Crystal  Symmetry  Theory  B_0 [GPa]
SrLaCu2Sb2  P-3m1  GGA-PBEsol  65